First-principles data

Crystal; Symmetry; Method; Calculated excess of the optical onset over the energy gap [eV]; Direct optical absorption onset E_onset at 10 μm⁻¹ [eV]; Linear absorption coefficient (direct transitions, 589 nm) [per μm]; Ideal PCE at 0.5 μm absorber thickness (direct transitions only) [%]
orthorhombic HfNAt; Pmmn; r2SCAN shifted to the HSE06 gap+SOC; 1.23; 3.18; 0.55; 13.3
monoclinic Ca2InRuO6; P21/c; r2SCAN shifted to the HSE06 gap; 0.32; 2.99; 0.00; 7.2
monoclinic InGa2Br8; C2/m; r2SCAN+rVV10 shifted to the HSE06 gap; 0.08; 0.97; 0.00; 9.2
triclinic Ag3Mn(IO3)6; P-1; r2SCAN shifted to the HSE06 gap; 0.15; 4.38; 0.00; 10.1
monoclinic C10H6I2; Cc; r2SCAN+rVV10 shifted to the HSE06 gap; 0.07; 3.21; 0.86; 16.7
monoclinic LiSbAt4; C2/m; r2SCAN+rVV10 shifted to the HSE06 gap; 0.29; 2.07; 12; 23.4
monoclinic Cu2CdGeTe2Se2; C2; r2SCAN+rVV10 shifted to the HSE06 gap; 0.07; 1.66; 32; 24.5
monoclinic RbInSb; C2/m; r2SCAN+rVV10 shifted to the HSE06 gap; 0.28; 1.65; 26; 10.6